Calculated properties

Compound & Space group & System & measured & Method & Calculated E$_{gap}$ [eV] \\
\hline
K$_{2}$TaNbO$_{6}$ & R3m & (0001) plane strained biaxially by -0.75% & unstrained KTa0.5Nb0.5O3 (alloy): band gap 3.6 eV & HSE06 & 3.54 \\
PbO (lead(II) oxide) & Pmn2$_{1}$ & - & PbO (α-PbO litharge, tetragonal, P4/nmm): band gap 1.92 eV & PBE & 1.66 \\